DFT results

Formula	Case	Functional	Remark	E$_{form}$ at the most stable site (OH beside 2 trapped e⁻, q = -1) [eV]
a-In-Ga-Zn-O (In:Ga:Zn = 3:2:1) containing an H_i defect	simulation cell of 174 atoms, sample ID 1, Fermi level at the conduction band bottom, energies vs. ½H$_2$	r²SCAN	a learned potential made the glass; not checked against measurements; includes a lasting rearrangement of the glass	0.13